First-principles data

| Compound | Symmetry | System | measured | Theory | Remark | Electron affinity [eV] |
|---|---|---|---|---|---|---|
| VO(S2O7)(SO4) | P-1 | (001) surface, ending in O over 2 O, from the bulk band edges | - | r²SCAN+rVV10 | The electron affinity lies outside the usual range, so it may be wrong | 9.04 |
| lanthanum tantalum oxynitride (010) surface | Fmmm | La2N2 termination above O, from the bulk band edges | - | r2SCAN meta-GGA | - | 1.61 |
| CH3NH3AsO2·H2O (001) surface | P21 | H termination above 2 H (out of 3 H) and C, from the bulk band edges | - | HSE06 hybrid DFT | - | -0.12 |
| disodium tetrasulfide (001) surface | I-42d | 2 S termination above Na, 2 S and 2 Na, from the bulk band edges | - | r2SCAN meta-GGA | - | 3.36 |
| beta-vanadia (001) surface | - | half a layer of O termination above O, from the bulk band edges | V2O5 (Pmmn): electron affinity = 6.46 eV | r²SCAN+rVV10 | - | 7.25 |
| K2MoOCl5 | Pnma | (100) surface, ending in half a plane of O2Cl2 over Mo, 2 Cl, 2 K, Cl, 2 Cl, Cl, 2 K, 2 Cl, Mo and O2Cl2, from the bulk band edges | - | HSE06 hybrid DFT | - | 4.36 |
| barium nickel tetrafluoride (100) surface | Cmc21 | BaNiF4 termination above BaNiF4, from the bulk band edges | - | r²SCAN+U | - | 1.20 |
| lanthanum fluoride molybdate (001) surface | C2/m | O termination above Mo, from the bulk band edges | - | HSE06 hybrid DFT | - | 4.41 |
| potassium pentachlorooxorhenate(V) | Pnma | (011) facet, KCl termination above Cl and O, from the bulk band edges | - | HSE06 hybrid DFT | - | 3.67 |
| BaCsLiO7P2 (001) surface | P21/c | Cs termination above O, from the bulk band edges | - | HSE06 hybrid DFT | - | -0.36 |
| lithium triniobate (101) surface | P21/c | 4 O termination above 4 O and LiNb3, from the bulk band edges | - | HSE06 hybrid DFT | - | 4.95 |
| chalcopyrite In0.5Al0.5As (101) surface | I-42d | half a layer of As termination above In, from the bulk band edges | - | HSE06 hybrid DFT | - | 3.60 |
| GeNaNd3S7 (11-20) surface | P63 | Nd termination above S, from the bulk band edges | - | r2SCAN meta-GGA | 4f levels left out | 2.40 |
| ordered Hf0.5Zr0.5Se2 (100) surface | C2/m | 2 Se termination above HfZr, from the bulk band edges | - | r²SCAN+rVV10 | - | 5.30 |
| angelellite (Fe4O3(AsO4)2) | P-1 | (001) surface, ending in O over FeO, from the bulk band edges | - | HSE06 hybrid DFT | - | 4.24 |
| Hg2GeO4 | Fddd | (010) surface, ending in 2 O over Hg, from the bulk band edges | - | HSE06 hybrid DFT | - | 5.51 |